First-principles data

| Crystal | Space group | Method | D(EF) [per eV per atom] |
|---|---|---|---|
| Hf5N4 | I4/m, No. 87 | r2SCAN meta-GGA | 0.44 |
| Sn2AuPdSr | P4/nmm, No. 129 | r2SCAN meta-GGA | 0.45 |